| Formula | Symmetry | System | Functional | Remark | Result |
|---|---|---|---|---|---|
| rutile (TiO₂) | - | (001) face, slab thickness = 4.4 Å | GGA-PBEsol | - | average nearest-neighbor distance 1.861 Å; separation of the film's two opposite outermost atomic planes 2.852 Å; minimum nearest-neighbour distance 1.843 Å |
| rhombohedral GaSc₃O₆ | R3 | - | GGA-PBE | doubtful: it includes the strain energy of another functional's geometry | E_form -3.1 eV/atom |
| (100) tetragonal Al₄Ba surface | I4/mmm | slab thickness = 9.0 Å | GGA-PBEsol | - | D(E) averaged from about 0.2 eV below to about 0.2 eV above EF 0.485 states/eV per atom |
| (010) monoclinic Ga₂AsP surface | Cm | slab thickness = 5.9 Å | GGA-PBEsol | - | valence band maximum below the vacuum level 5.5 eV |
| rhombohedral BiNbLi₂O₆ | R3 | - | HSE06@PBE | - | calculated E_gap (HOMO-LUMO) 2.936 eV |
| rhombohedral GeBiSbTe₄ | R3m | two-dimensional crystal, thickness 1 layer | r2SCAN+rVV10 | doubtful | electron affinity 4.2 eV |
| (100) monoclinic SnGeSi surface | C2/m | 12.4 Å slab, dangling bonds saturated with H | LDA | - | valence band maximum below the vacuum level 4.5 eV |
| (112̄0) trigonal AlGa₂As₃ surface | P3m1 | slab thickness = 8.1 Å | LDA | - | electron affinity 4.1 eV |
| Fe4O3F5 | Amm2 | - | GGA-PBE | - | D(E) averaged from about 0.4 eV below to about 0.4 eV above EF 0.375 states/eV per atom; degree of spin polarisation around EF -3.60 %; largest local spin magnetic moment μ_spin 3.759 μ_B |
| Ti2GaAs3 | P-6m2 | (11-20) surface, 5.4 Å film | GGA-PBE | - | WF 4.6 eV |
| cubic CdAu₂Ca | Fm3̄m | Ag_Au, 1-in-16 replacement | r²SCAN | - | substitution energy 0.6 eV |
| (112̄0) trigonal MoTiC surface | P3m1 | slab thickness = 7.5 Å | GGA-PBE | - | γ_surf 3.0 J/m2 |
| (112̄0) rhombohedral Cd₅STe₄ surface | R3m | slab thickness = 9.2 Å | GGA-PBE | - | electron affinity 4.1 eV |
| L10 FePt | P4/mmm | (110) surface, 5.7 Å film | LDA (VWN) | - | D(E) averaged from about 0.2 eV below to about 0.2 eV above EF 1.078 states/eV per atom; largest local spin magnetic moment μ_spin 3.108 μ_B |
| (100) orthorhombic SnPbSTe surface | Pmmn | slab thickness = 4.4 Å | GGA-PBEsol | - | valence band maximum below the vacuum level 4.5 eV |
| Mo | - | (111) surface slab, thickness ~10 Å, Ag replacing the outermost Mo atoms | r²SCAN | - | D(E) averaged from about 0.2 eV below to about 0.2 eV above EF 0.798 states/eV per atom |
| orthorhombic AlLaO₃ | Cmcm | - | r²SCAN | - | unit cell dimension a 12.29 Å; b-axis length 7.087 Å; c-axis length 10.18 Å |
| triclinic Ti₃GeN₄O₂ | P1 | - | GGA-PBEsol | - | energy of mixing ΔE_mix (reference states: Ti₂N₂O and Ge₂N₂O, both in space group Cmc21) 30.56 meV atom⁻¹ |
| (100) tetragonal Pb₂SSe surface | P4/nmm | slab thickness = 8.5 Å | r²SCAN | - | average nearest-neighbor distance 2.796 Å; separation of the film's two opposite outermost atomic planes 6.543 Å; minimum nearest-neighbour distance 2.746 Å |
| trigonal Al₂InP₃ | P3m1 | - | LDA | - | calculated VBM–CBM gap 0.0 eV |
| trigonal AlInSeTe | P3m1 | two-dimensional crystal, 2-layer | PBE0@PBE | doubtful | electron affinity 3.6 eV |
| WSiC2 | R3m | B substituting for Si, 1 in 7 | LDA | doubtful: it includes the strain energy of another functional's geometry | substitution energy 1.2 eV |
| cubic Hf₃GeO₈ | P4̄3m | neutral V_Hf, cell size N_atoms = 24 | GGA-PBEsol | - | total spin magnetic moment of the cell 4 μ_B; largest local spin magnetic moment μ_spin 0.538 μ_B |
| orthorhombic GaInAs₂ | Pmc2₁ | - | GGA-PBE | - | density ρ 5.219 g/cm3; average nearest-neighbor distance 2.538 Å; unit cell dimension a 4.201 Å; b-axis length 7.307 Å; c-axis length 6.932 Å; average bond length from As to its 4 closest atoms 2.587 Å |